hexagonal BaNi$_{2}$Si (P6$_{3}$/mmc) by LDA => density of states within about 0.4 eV of the Fermi level 0.717 states/eV per atom